Q: What does r2SCAN+rVV10 give for HgAsP in No. 160?
A: The volume is 24.8 Å³/atom.